Simulation summary

the reactant complex (RC) of the protolysis Sc(NH$_2$)Cl$_2$(g) + NH$_3$(g) → Sc(NH$_2$)$_2$Cl(g) + HCl(g) (spin-zero state) was studied in PW6B95-D3(BJ)//ωB97X-D3(BJ) (remark: not checked against measurements), where its relative enthalpy ΔH at 298 K (isolated reactants taken as zero) equals -128.5 kJ/mol.
the reactant complex of the gas-phase oxidative addition Rh(Me-amd)(CO) + HBr → RhH(Me-amd)Br(CO) (singlet; Me-amd: N,N'-dimethylacetamidinate) was studied in PBE0-D3(BJ)//ωB97X-D3(BJ) (remark: not checked against measurements), where its relative enthalpy ΔH at 298 K (isolated reactants taken as zero) equals -76.1 kJ/mol.
Within r2SCAN-D4//ωB97X-D3(BJ), the complex of Zr(CH$_3$)$_3$F with Al(CH$_3$)$_2$F formed when Zr(CH$_3$)$_2$F$_2$ and Al(CH$_3$)$_3$ exchange ligands in the gas phase (spin-zero state) (remark: not checked against measurements) is found to have a relative enthalpy ΔH at 298 K (isolated reactants taken as zero) of -107.8 kJ/mol.
Within r2SCAN-D4//ωB97X-D3(BJ), the reactant complex of the gas-phase protolysis Ta(CH3)2(NH2)Cl2 + NH3 → Ta(CH3)(NH2)2Cl2 + CH4 (singlet) (remark: not checked against measurements) is found to have a relative enthalpy ΔH at 298 K (isolated reactants taken as zero) of -61.9 kJ/mol.
Within r2SCAN-D4//ωB97X-D3(BJ), the product complex of the gas-phase ligand exchange Mo((CH3)3CN)2Cl2 + Al(CH3)3 → Mo((CH3)3CN)2(CH3)Cl + Al(CH3)2Cl (spin-zero state) (remark: not checked against measurements) is found to have a relative enthalpy ΔH at 298 K (isolated reactants taken as zero) of -143.3 kJ/mol.
Within PBE0-D3(BJ)//ωB97X-D3(BJ), the product complex of the gas-phase protolysis Sc(MeCp)3 + CH3OH → Sc(CH3O)(MeCp)2 + MeCpH (singlet; MeCpH: 1-methylcyclopentadiene) (remark: not checked against measurements) is found to have a relative enthalpy ΔH at 298 K (isolated reactants taken as zero) of -87.7 kJ/mol.
the reactant complex of the gas-phase protolysis Ir(acac)(cod) + (CH3)2NNH2 → Ir(CH3N(CH3)NH)(cod) + Hacac (singlet; Hacac: acetylacetone (enol), acac: acetylacetonate, cod: 1,5-cyclooctadiene) was studied in PW6B95-D3(BJ)//ωB97X-D3(BJ) (remark: not checked against measurements), where its relative enthalpy ΔH at 298 K (isolated reactants taken as zero) equals -17.2 kJ/mol.
a ligand-exchange intermediate for ScBr$_3$(g) + Ga(CH$_3$)$_3$(g) → Sc(CH$_3$)Br$_2$(g) + Ga(CH$_3$)$_2$Br(g) (2S+1 = 1, both reactant-side and product-side bonds present) was studied in r2SCAN-D4//ωB97X-D3(BJ) (remark: not checked against measurements), where its relative enthalpy ΔH at 298 K (isolated reactants taken as zero) equals -125.5 kJ/mol.